Relaxed structures from a DFT study of vanadium on Mo's site in free-standing monolayer 2H-MoTe2

They can include metastable forms and reference structures, such as a clean host or a free molecule. Learned potentials proposed many of the starting structures, and made any amorphous part.

A slab (Mo35Te72V, charge +1, net moment 2 μB), relaxed in rev-vdW-DF2:
108
Lattice="21.2289 0 0 -10.6145 18.3848 0 0 0 20" pbc="T T F"
Te 0.002 2.02 8.219
Te 3.544 2.044 8.178
Te 7.079 2.041 8.189
Te 10.615 2.043 8.186
Te 14.151 2.042 8.191
Te 17.688 2.044 8.181
Te -1.768 5.109 8.177
Te 1.77 5.109 8.179
Te 5.308 5.108 8.191
Te 8.846 5.107 8.189
Te 12.383 5.107 8.191
Te 15.922 5.108 8.191
Te -3.539 8.171 8.19
Te 0 8.169 8.195
Te 3.539 8.171 8.188
Te 7.077 8.171 8.186
Te 10.615 8.171 8.189
Te 14.153 8.171 8.186
Te -5.305 11.234 8.189
Te -1.768 11.235 8.187
Te 1.768 11.236 8.188
Te 5.307 11.233 8.188
Te 8.845 11.233 8.191
Te 12.387 11.233 8.19
Te -7.073 14.296 8.179
Te -3.538 14.299 8.192
Te 0 14.298 8.187
Te 3.54 14.3 8.194
Te 7.075 14.297 8.179
Te 10.616 14.292 8.179
Te -8.863 17.373 8.216
Te -5.303 17.361 8.179
Te -1.767 17.363 8.189
Te 1.769 17.364 8.19
Te 5.305 17.361 8.178
Te 8.866 17.373 8.218
V 0.002 -0.001 9.996
Mo 3.565 0.01 9.998
Mo 10.614 0.004 10.001
Mo 17.663 0.008 9.998
Mo 1.796 3.081 9.998
Mo 5.307 3.061 9.999
Mo 8.849 3.062 10.001
Mo 12.38 3.061 10.001
Mo 15.924 3.062 10
Mo 19.439 3.084 9.999
Mo -3.531 6.126 10.001
Mo 0 6.115 10
Mo 3.534 6.128 10
Mo 7.078 6.131 10.001
Mo 10.614 6.129 10.002
Mo 14.153 6.132 10.002
Mo -1.772 9.195 10.002
Mo 1.773 9.194 10.001
Mo 5.311 9.19 10.001
Mo 8.844 9.189 10.001
Mo 12.387 9.19 10.001
Mo 15.918 9.19 10.002
Mo -7.073 12.259 10.001
Mo -3.536 12.254 10.001
Mo -0.001 12.257 10.002
Mo 3.538 12.252 10.001
Mo 7.074 12.259 10
Mo 10.617 12.258 10
Mo -5.314 15.325 10
Mo -1.766 15.32 10.001
Mo 1.766 15.321 10.001
Mo 5.318 15.327 10
Mo 8.845 15.289 9.998
Mo 12.388 15.292 9.998
Mo -3.54 18.381 10
Mo 3.543 18.38 10.001
Te 0.002 2.019 11.776
Te 3.544 2.044 11.818
Te 7.078 2.041 11.811
Te 10.614 2.043 11.817
Te 14.152 2.041 11.811
Te 17.689 2.044 11.817
Te -1.768 5.108 11.823
Te 1.77 5.107 11.82
Te 5.308 5.107 11.809
Te 8.846 5.106 11.813
Te 12.383 5.107 11.812
Te 15.923 5.108 11.811
Te -3.539 8.17 11.813
Te 0.001 8.167 11.807
Te 3.539 8.171 11.813
Te 7.077 8.17 11.816
Te 10.615 8.171 11.813
Te 14.153 8.171 11.817
Te -5.306 11.234 11.813
Te -1.768 11.235 11.816
Te 1.768 11.235 11.815
Te 5.308 11.234 11.813
Te 8.845 11.234 11.81
Te 12.386 11.234 11.811
Te -7.074 14.298 11.82
Te -3.539 14.3 11.81
Te 0 14.299 11.816
Te 3.541 14.3 11.808
Te 7.077 14.298 11.819
Te 10.616 14.294 11.818
Te -8.864 17.374 11.778
Te -5.305 17.362 11.82
Te -1.768 17.363 11.813
Te 1.769 17.364 11.812
Te 5.307 17.362 11.822
Te 8.868 17.374 11.777
